[r²SCAN] La2Au2CuPt3 in Cm, +2.4% biaxial strain in the (001) plane, other dimensions held: ⟨d_NN⟩ = 2.731 Å, shortest Pt–neighbor distance in the first coordination shell = 2.522 Å, maximum first-shell bond length around platinum = 3.253 Å